DFT results

Formula, System, Method, Remark, Result
a-In–Ga–Zn–O with cation ratio In:Ga:Zn = 1:3:6, "O atom (bonded to 1 Ga and 3 Zn; 3.56 Å from the defect) at interstitial H (charge +1; as a hydroxyl; nearest metals Ga at 2.4 Å, Zn at 2.4 Å, Ga at 2.6 Å, In at 2.9 Å and Ga at 3.1 Å)", r2SCAN meta-GGA, "not checked against measurements; a learned potential made the glass; without the cell's charged background, about 0.2 eV higher per unit of positive charge; with the core hole its sign may differ", initial-state ΔBE(O 1s) vs. the O mean in the defect-free film 0.06 eV; initial-state oxygen 1s core-electron binding energy minus that of the same atom without the defect 0.23 eV
InGaZnO4 in a low-density amorphous state at 5.53 g/cm³, "O atom (neighbours Ga at 1.81 Å (which has 4 O), Zn at 1.88 Å (4 O), Zn at 1.95 Å (4 O)), defect-free, quenched sample 6", r2SCAN meta-GGA, not checked against measurements; a learned potential made the glass, initial-state ΔBE(O 1s) vs. the O mean in the defect-free film -0.50 eV
a-In–Ga–Zn–O with cation ratio In:Ga:Zn = 2:2:1, "O atom (bonded to 1 In, 2 Ga and 1 Zn; 3.41 Å from the defect) at interstitial H (charge -1; as a hydroxyl; nearest metals Zn at 2.5 Å, In at 2.6 Å, In at 2.6 Å, Zn at 2.9 Å and Ga at 3.0 Å)", r2SCAN meta-GGA, "not checked against measurements; a learned potential made the glass; metals trap two of the electrons, and in HSE06 such forms are almost never as stable as charge +1; includes a lasting rearrangement of the glass; without the cell's charged background, about 0.2 eV higher per unit of positive charge; with the core hole its sign may differ", initial-state ΔBE(O 1s) vs. the O mean in the defect-free film 0.36 eV; initial-state oxygen 1s core-electron binding energy minus that of the same atom without the defect -0.20 eV
a-In–Ga–Zn–O with cation ratio In:Ga:Zn = 5:1:3, interstitial H (charge -1; with two electrons trapped on metals), r2SCAN meta-GGA, "not checked against measurements; a learned potential made the glass; without the cell's charged background, about 0.2 eV higher per unit of positive charge; with the core hole its sign may differ; most sites may ionize in a larger cell; some sites aren't minima in HSE06; most sites include a lasting rearrangement of the glass; most sites are probably less stable than at charge +1", "site-averaged initial-state chemical shift of the O 1s binding energy (mean for O up to 4 Å from the defect, OH groups excluded, relative to their own defect-free values, 16 defect sites) -0.02 eV; initial-state O 1s BE shift (avg. over non-OH O within 4 Å of the defect vs. same atoms without it, min. of 16 sites) -0.16 eV; ΔBE(O 1s) (initial state, with defect minus without for the same atoms, mean over non-OH O at r ≤ 4 Å from the defect, max over 16 sites) 0.17 eV"
a-In–Ga–Zn–O with cation ratio In:Ga:Zn = 1:4:1, "O atom (bonded to 3 Ga; 3.03 Å from the defect) at an O vacancy (charge +2; the missing O was bonded to 3 Ga; nearest metals Ga at 1.8 Å, Ga at 2.1 Å, Ga at 2.3 Å, In at 2.8 Å and Ga at 3.3 Å)", r2SCAN meta-GGA, "not checked against measurements; a learned potential made the glass; includes a lasting rearrangement of the glass; without the cell's charged background, about 0.2 eV higher per unit of positive charge; with the core hole its sign may differ", initial-state ΔBE(O 1s) vs. the O mean in the defect-free film -0.15 eV; initial-state oxygen 1s core-electron binding energy minus that of the same atom without the defect -0.56 eV
amorphous Ga2O3, "O atom (bonded to 3 Ga; 3.65 Å from the defect) at an O vacancy (charge 0; the missing O was bonded to 3 Ga; nearest metals Ga at 1.3 Å, Ga at 1.7 Å, Ga at 3.0 Å, Ga at 3.2 Å and Ga at 3.3 Å)", r2SCAN meta-GGA, not checked against measurements; a learned potential made the glass; includes a lasting rearrangement of the glass; with the core hole its sign may differ, initial-state ΔBE(O 1s) vs. the O mean in the defect-free film 0.80 eV; initial-state oxygen 1s core-electron binding energy minus that of the same atom without the defect 0.41 eV
a-InGaO (In:Ga = 1:1), "O atom (bonded to 4 In; 3.27 Å from the defect) at interstitial H (charge -1; as a hydroxyl; nearest metals Ga at 2.5 Å, In at 2.6 Å, In at 2.8 Å, In at 2.9 Å and In at 3.0 Å)", r2SCAN meta-GGA, "not checked against measurements; a learned potential made the glass; metals trap two of the electrons, and in HSE06 such forms are almost never as stable as charge +1; includes a lasting rearrangement of the glass; without the cell's charged background, about 0.2 eV higher per unit of positive charge; with the core hole its sign may differ", initial-state ΔBE(O 1s) vs. the O mean in the defect-free film 0.22 eV; initial-state oxygen 1s core-electron binding energy minus that of the same atom without the defect 0.01 eV
non-crystalline In2O3, "O atom (bonded to 4 In; 3.69 Å from the defect) at interstitial H (charge +1; as a hydroxyl; nearest metals In at 2.5 Å, In at 2.5 Å, In at 2.7 Å, In at 2.8 Å and In at 2.9 Å)", r2SCAN meta-GGA, "not checked against measurements; a learned potential made the glass; without the cell's charged background, about 0.2 eV higher per unit of positive charge; with the core hole its sign may differ", initial-state ΔBE(O 1s) vs. the O mean in the defect-free film 0.30 eV; initial-state oxygen 1s core-electron binding energy minus that of the same atom without the defect 0.10 eV
amorphous In-Zn oxide (In:Zn = 1:2), "O atom (of a hydroxyl; neighbours Zn at 2.04 Å (which has 4 O), Zn at 2.06 Å (3 O), Zn at 2.10 Å (5 O); H at 0.970 Å; 0.97 Å from the defect) at interstitial H (charge -1; as a hydroxyl; nearest metals Zn at 2.5 Å, Zn at 2.5 Å, Zn at 2.6 Å, Zn at 2.6 Å and In at 2.7 Å)", r2SCAN meta-GGA, "not checked against measurements; a learned potential made the glass; it may ionize in a larger cell; metals trap two of the electrons, and in HSE06 such forms are almost never as stable as charge +1; without the cell's charged background, about 0.2 eV higher per unit of positive charge; with the core hole its sign may differ", initial-state ΔBE(O 1s) vs. the O mean in the defect-free film 0.69 eV; initial-state oxygen 1s core-electron binding energy minus that of the same atom without the defect 0.49 eV
a-In–Ga–Zn–O with cation ratio In:Ga:Zn = 1:1:4, "O atom (bonded to 1 Ga and 3 Zn; 2.74 Å from the defect) at an O vacancy holding one H (charge +1; as H on metal; the missing O was bonded to 1 In and 3 Zn; nearest metals Zn at 1.7 Å, Zn at 1.9 Å, In at 2.2 Å, Zn at 2.5 Å and Ga at 3.6 Å)", r2SCAN meta-GGA, "not checked against measurements; a learned potential made the glass; without the cell's charged background, about 0.2 eV higher per unit of positive charge; with the core hole its sign may differ", initial-state ΔBE(O 1s) vs. the O mean in the defect-free film 0.38 eV; initial-state oxygen 1s core-electron binding energy minus that of the same atom without the defect 0.09 eV
amorphous In-Ga-Zn oxide (In:Ga:Zn = 1:1:2), "O atom (bonded to 3 In and 1 Zn; 3.07 Å from the defect) at an O vacancy holding one H (charge +1; as H on metal; the missing O was bonded to 1 In and 2 Zn; nearest metals Zn at 1.8 Å, Zn at 1.9 Å, In at 2.8 Å, Zn at 2.8 Å and Zn at 3.3 Å)", r2SCAN meta-GGA, "not checked against measurements; a learned potential made the glass; without the cell's charged background, about 0.2 eV higher per unit of positive charge; with the core hole its sign may differ", initial-state ΔBE(O 1s) vs. the O mean in the defect-free film 0.23 eV; initial-state oxygen 1s core-electron binding energy minus that of the same atom without the defect 0.38 eV
a-In–Ga–Zn–O with cation ratio In:Ga:Zn = 10:1:1, "O atom (bonded to 4 In; 2.61 Å from the defect) at an O vacancy holding two H (charge 0; as two H on metals; the missing O was bonded to 4 In; nearest metals In at 2.1 Å, In at 2.2 Å, In at 2.3 Å, In at 2.3 Å and In at 3.4 Å)", r2SCAN meta-GGA, not checked against measurements; a learned potential made the glass; with the core hole its sign may differ, initial-state ΔBE(O 1s) vs. the O mean in the defect-free film 0.12 eV; initial-state oxygen 1s core-electron binding energy minus that of the same atom without the defect -0.16 eV
a-GaZnO (Ga:Zn = 1:1), "O atom (bonded to 2 Ga and 1 Zn; 3.22 Å from the defect) at interstitial H (charge +1; as a hydroxyl; nearest metals Zn at 2.3 Å, Zn at 2.4 Å, Zn at 2.5 Å, Zn at 2.8 Å and Zn at 3.2 Å)", r2SCAN meta-GGA, "not checked against measurements; a learned potential made the glass; without the cell's charged background, about 0.2 eV higher per unit of positive charge; with the core hole its sign may differ", initial-state ΔBE(O 1s) vs. the O mean in the defect-free film 0.24 eV; initial-state oxygen 1s core-electron binding energy minus that of the same atom without the defect 0.06 eV
a-InZnO (In:Zn = 5:1), "O atom (bonded to 3 In; to 4 In without the defect; 2.99 Å from the defect) at interstitial H (charge +1; as a hydroxyl; nearest metals In at 2.5 Å, In at 2.7 Å, In at 2.8 Å, In at 2.8 Å and In at 2.9 Å)", r2SCAN meta-GGA, "not checked against measurements; a learned potential made the glass; without the cell's charged background, about 0.2 eV higher per unit of positive charge; with the core hole its sign may differ", initial-state ΔBE(O 1s) vs. the O mean in the defect-free film -0.39 eV; initial-state oxygen 1s core-electron binding energy minus that of the same atom without the defect -0.45 eV
a-In–Ga–Zn–O with cation ratio In:Ga:Zn = 2:1:1, "O atom (bonded to 2 In, 1 Ga and 1 Zn; 3.86 Å from the defect) at interstitial H (charge -1; as a hydroxyl; nearest metals In at 2.6 Å, In at 2.7 Å, Zn at 2.8 Å, Ga at 2.8 Å and Zn at 3.2 Å)", r2SCAN meta-GGA, "not checked against measurements; a learned potential made the glass; it may ionize in a larger cell; metals trap two of the electrons, and in HSE06 such forms are almost never as stable as charge +1; without the cell's charged background, about 0.2 eV higher per unit of positive charge; with the core hole its sign may differ", initial-state ΔBE(O 1s) vs. the O mean in the defect-free film 0.12 eV; initial-state oxygen 1s core-electron binding energy minus that of the same atom without the defect -0.23 eV
a-In–Ga–Zn–O with cation ratio In:Ga:Zn = 2:1:2, "O atom (bonded to 1 In, 1 Ga and 1 Zn; 3.04 Å from the defect) at an O vacancy holding one H (charge +1; as H on metal; the missing O was bonded to 2 In, 1 Ga and 1 Zn; nearest metals Zn at 1.9 Å, In at 2.2 Å, Ga at 2.4 Å, In at 2.6 Å and Zn at 3.1 Å)", r2SCAN meta-GGA, "not checked against measurements; a learned potential made the glass; without the cell's charged background, about 0.2 eV higher per unit of positive charge; with the core hole its sign may differ", initial-state ΔBE(O 1s) vs. the O mean in the defect-free film -0.17 eV; initial-state oxygen 1s core-electron binding energy minus that of the same atom without the defect 0.17 eV
a-In–Ga–Zn–O with cation ratio In:Ga:Zn = 4:2:3, "O atom (bonded to 3 In and 1 Ga; 2.50 Å from the defect) at interstitial H (charge +1; as a hydroxyl; nearest metals Ga at 2.4 Å, Zn at 2.5 Å, In at 2.5 Å, Zn at 2.7 Å and In at 2.7 Å)", r2SCAN meta-GGA, "not checked against measurements; a learned potential made the glass; without the cell's charged background, about 0.2 eV higher per unit of positive charge; with the core hole its sign may differ", initial-state ΔBE(O 1s) vs. the O mean in the defect-free film 0.57 eV; initial-state oxygen 1s core-electron binding energy minus that of the same atom without the defect 0.21 eV
amorphous In-Ga-Zn oxide (In:Ga:Zn = 3:2:1), "O atom (bonded to 4 In; 3.50 Å from the defect) at interstitial H (charge -1; as H on metal; nearest metals Ga at 1.8 Å, In at 2.0 Å, Zn at 2.4 Å, In at 2.5 Å and Ga at 2.8 Å)", r2SCAN meta-GGA, "not checked against measurements; a learned potential made the glass; usually not the lowest form at this charge; includes a lasting rearrangement of the glass; without the cell's charged background, about 0.2 eV higher per unit of positive charge; with the core hole its sign may differ", initial-state ΔBE(O 1s) vs. the O mean in the defect-free film -0.13 eV; initial-state oxygen 1s core-electron binding energy minus that of the same atom without the defect 0.01 eV
amorphous In-Ga-Zn oxide (In:Ga:Zn = 3:1:2), "O atom (bonded to 3 In and 1 Zn; 3.92 Å from the defect) at interstitial H (charge +1; as a hydroxyl; nearest metals Zn at 2.3 Å, Zn at 2.5 Å, Zn at 2.5 Å, In at 2.6 Å and In at 2.7 Å)", r2SCAN meta-GGA, "not checked against measurements; a learned potential made the glass; without the cell's charged background, about 0.2 eV higher per unit of positive charge; with the core hole its sign may differ", initial-state ΔBE(O 1s) vs. the O mean in the defect-free film 0.19 eV; initial-state oxygen 1s core-electron binding energy minus that of the same atom without the defect 0.14 eV
a-InGaO (In:Ga = 3:1), "O atom (bonded to 3 In and 1 Ga; 3.98 Å from the defect) at interstitial H (charge -1; as a hydroxyl; nearest metals In at 2.6 Å, Ga at 2.6 Å, In at 2.8 Å, In at 2.8 Å and In at 3.1 Å)", r2SCAN meta-GGA, "not checked against measurements; a learned potential made the glass; it may ionize in a larger cell; metals trap two of the electrons, and in HSE06 such forms are almost never as stable as charge +1; includes a lasting rearrangement of the glass; without the cell's charged background, about 0.2 eV higher per unit of positive charge; with the core hole its sign may differ", initial-state ΔBE(O 1s) vs. the O mean in the defect-free film 0.25 eV; initial-state oxygen 1s core-electron binding energy minus that of the same atom without the defect 0.05 eV
a-InGaO (In:Ga = 2:1), "O atom (bonded to 3 In and 1 Ga; 3.86 Å from the defect) at an O vacancy (charge 0; the missing O was bonded to 2 In and 1 Ga; nearest metals In at 1.5 Å, In at 1.8 Å, Ga at 1.9 Å, Ga at 3.5 Å and In at 3.6 Å)", r2SCAN meta-GGA, not checked against measurements; a learned potential made the glass; with the core hole its sign may differ, initial-state ΔBE(O 1s) vs. the O mean in the defect-free film 0.82 eV; initial-state oxygen 1s core-electron binding energy minus that of the same atom without the defect 0.37 eV
amorphous In-Ga oxide (In:Ga = 1:5), "O atom (bonded to 4 Ga; to 3 Ga without the defect; 3.63 Å from the defect) at interstitial H (charge -1; as H on metal; nearest metals Ga at 1.7 Å, Ga at 1.8 Å, Ga at 2.3 Å, Ga at 2.8 Å and In at 3.3 Å)", r2SCAN meta-GGA, "not checked against measurements; a learned potential made the glass; usually not the lowest form at this charge; without the cell's charged background, about 0.2 eV higher per unit of positive charge; with the core hole its sign may differ", initial-state ΔBE(O 1s) vs. the O mean in the defect-free film 0.09 eV; initial-state oxygen 1s core-electron binding energy minus that of the same atom without the defect -0.25 eV
a-InZnO (In:Zn = 1:1), "O atom (neighbours Zn at 1.98 Å (which has 4 O), Zn at 1.99 Å (4 O), In at 2.12 Å (6 O), In at 2.38 Å (6 O)), defect-free, quenched sample 3", r2SCAN meta-GGA, not checked against measurements; a learned potential made the glass, initial-state ΔBE(O 1s) vs. the O mean in the defect-free film 0.01 eV
amorphous In-Ga-Zn oxide (In:Ga:Zn = 5:1:6), "O atom (bonded to 3 In and 1 Zn; 3.84 Å from the defect) at an O vacancy holding one H (charge -1; as H on metal; the missing O was bonded to 1 In, 1 Ga and 2 Zn; nearest metals Zn at 1.9 Å, Ga at 1.9 Å, In at 2.2 Å, Zn at 2.3 Å and Zn at 3.4 Å)", r2SCAN meta-GGA, "not checked against measurements; a learned potential made the glass; it may ionize in a larger cell; metals trap two of the electrons, and in HSE06 such forms are almost never as stable as charge +1; without the cell's charged background, about 0.2 eV higher per unit of positive charge; with the core hole its sign may differ", initial-state ΔBE(O 1s) vs. the O mean in the defect-free film -0.09 eV; initial-state oxygen 1s core-electron binding energy minus that of the same atom without the defect 0.04 eV
a-In–Ga–Zn–O with cation ratio In:Ga:Zn = 2:3:1, "O atom (bonded to 1 In, 1 Ga and 2 Zn; 3.20 Å from the defect) at an O vacancy holding one H (charge -1; as H on metal; the missing O was bonded to 1 In, 2 Ga and 1 Zn; nearest metals Zn at 1.5 Å, Ga at 1.8 Å, Ga at 2.1 Å, Zn at 2.6 Å and In at 3.6 Å)", r2SCAN meta-GGA, "not checked against measurements; a learned potential made the glass; metals trap two of the electrons, and in HSE06 such forms are almost never as stable as charge +1; without the cell's charged background, about 0.2 eV higher per unit of positive charge; with the core hole its sign may differ", initial-state ΔBE(O 1s) vs. the O mean in the defect-free film 0.01 eV; initial-state oxygen 1s core-electron binding energy minus that of the same atom without the defect -0.03 eV
a-In–Ga–Zn–O with cation ratio In:Ga:Zn = 3:1:1, "O atom (bonded to 3 In and 1 Zn; 2.37 Å from the defect) at interstitial H (charge -1; as a hydroxyl; nearest metals In at 2.7 Å, In at 2.8 Å, In at 2.9 Å, Ga at 2.9 Å and Zn at 3.1 Å)", r2SCAN meta-GGA, "not checked against measurements; a learned potential made the glass; it may ionize in a larger cell; metals trap two of the electrons, and in HSE06 such forms are almost never as stable as charge +1; includes a lasting rearrangement of the glass; without the cell's charged background, about 0.2 eV higher per unit of positive charge; with the core hole its sign may differ", initial-state ΔBE(O 1s) vs. the O mean in the defect-free film -0.16 eV; initial-state oxygen 1s core-electron binding energy minus that of the same atom without the defect -0.18 eV